Computed values

With DFT-r2SCAN, we obtain for LiNbO3-type ZnTiO3 (+1.5% biaxial strain in the (0001) plane) a lowest Γ-point phonon frequency excluding acoustic modes (imaginary reported as negative) of 120.7 1/cm, a mean clamped-ion dielectric constant of 5.545, a static refractive index n(0) averaged over directions of 2.355 and a signed birefringence (n_ε − n_ω) of -0.180.